Within r2SCAN+rVV10, the (01-12) surface plane of trigonal GaSCl (space group P3m1, #156) is found to have a surface energy of 0.40 J/m2.

NdInO3 (space group P63cm) was studied in r2SCAN+rVV10, where its density equals 6.81 g/cm³ and its energy above competing phases equals 19 meV/atom.

Within r2SCAN, monoclinic La3CdRh4O14 (space group C2, #5) is found to have a density of 6.95 g/cm³, an energy above competing phases of 21 meV/atom, a cohesive energy of 5.30 eV/atom and a states at Fermi level of 0.23 per eV per atom.

SrCuBS4 (space group I4/mcm) was studied in r2SCAN, where its formation energy equals -0.97 eV/atom.

Within PBE0, KScTi2O6 (space group R-3) is found to have an electronic permittivity of 3.30, a lowest optical vibration at Γ of 80 cm⁻¹ and a highest vibration at Γ, with the longitudinal shift of 770 cm⁻¹.

KFePtO4 (space group Pmmn) was studied in r2SCAN+U, where its largest atomic moment equals 3.99 μB, its magnetisation equals 0.00 T and its lead of parallel spins over the best other order equals -2 meV per magnetic atom.

tetragonal AgAu2Ge2Si3P6 (space group I-42m, #121) was studied in r2SCAN, where its density equals 5.78 g/cm³, its energy above competing phases equals 18 meV/atom and its cohesive energy equals 3.86 eV/atom.

Within r2SCAN, tetragonal Hf3ZrO8 (space group P-42m, #111) (remark: without LO-TO splitting) is found to have a highest zone-center phonon frequency of 729 cm-1.

The (10-13) surface plane of hexagonal NaPt2S3 (space group P63mc, #186) was studied in r2SCAN+rVV10 (remark: may be polar), where its surface energy equals 0.83 J/m2.

Within HSE06, trigonal ZnSi6C6 (space group P-3m1, #164) (no spin) is found to have a theoretical band gap of 0.46 eV.

Within r2SCAN+rVV10, TlCuSe4 (space group P212121) is found to have a net magnetic moment of 0.00 μB/atom.

hexagonal Cs4Pd (space group P-6m2, #187) was studied in r2SCAN+rVV10, where its formation energy equals 0.10 eV/atom.

Within r2SCAN, tetragonal ZnSb2 (space group P41212, #92) (temperature: 300) is found to have a lattice thermal conductivity in its best direction at 300 K by the Boltzmann equation in r2SCAN of 7.07 W/(m K), a mean lattice thermal conductivity with one isotope of each element at 300 K by the Boltzmann equation in r2SCAN of 6.51 W/(m K), a share of the heat-carrying phonons' scattering that is by four-phonon collisions at 300 K by the Boltzmann equation in r2SCAN of 8.4 %, a free path beyond which half of the heat is carried at 300 K by the Boltzmann equation in r2SCAN of 185.4 nm, a lattice thermal conductivity along a at 300 K by the Boltzmann equation in r2SCAN of 7.07 W/(m K) and a lattice thermal conductivity along b at 300 K by the Boltzmann equation in r2SCAN of 7.07 W/(m K).

hexagonal Bi4Ta9Nb3S24 (space group P-62m, #189) (temperature: 300) was studied in Boltzmann equation in r2SCAN, where its mean lattice thermal conductivity at 300 K by the Boltzmann equation in r2SCAN equals 6.91 W/(m K), its lattice thermal conductivity in r2SCAN at 300 K in the worst direction equals 1.85 W/(m K), its ratio of the lattice thermal conductivity in r2SCAN at 300 K in the best direction to that in the worst equals 5.1, its mean width of the phonons, as a share of their frequency, in r2SCAN at 300 K equals 0.7 % and its share of the lattice thermal conductivity that is tunnelling between modes at 300 K by the Boltzmann equation in r2SCAN equals 2.93 %.

Within HSE06, trigonal GaAsHCl (space group P3m1, #156) is found to have a theoretical least direct gap of 2.23 eV and a theoretical band gap with spin-orbit coupling of 2.12 eV.

tetragonal GeSi7C8 (space group P-4m2, #115) (temperature: 300, carriers: electrons, doping: 19) was studied in AMSET in r2SCAN, where its Seebeck coefficient with 10¹⁹ electrons per cm³ at 300 K by AMSET equals -247 μV/K and its peak power factor with electrons at 300 K by AMSET equals 27.8 μW/(cm K²).